{"compound": "SSn", "space_group": "P6₃mc", "method": "DFT-r2SCAN", "energy difference ΔE with respect to the Imm2 phase [meV/atom]": 160.8}
{"compound": "TiPtO4", "space_group": "P2/m", "method": "DFT (LDA)", "remark": "doubtful: it includes the strain energy of another functional's geometry", "energy difference ΔE with respect to the Imm2 phase [meV/atom]": -11.37}